First-principles data

crystal	case	method	QTAIM charge of the Y atom [e]	overall QTAIM (Bader) charge of the ligands [e]	Δz of the Y atom (positive outward) [Å]	minimum bond length of the Y atom to the surface [Å]	residual coordination number of the Y atom to the surface
fluorinated Y<sub>2</sub>O<sub>3</sub>(111) surface of the bixbyite phase at a F coverage of 3.1 nm⁻²	top Y atom (originally bonded to 3 O and 3 F) carrying 2 H (the surface has 2 F fewer), in-plane supercell area: 1.94 nm2	r²SCAN+rVV10	2.17	-1.48	-0.02	2.18	4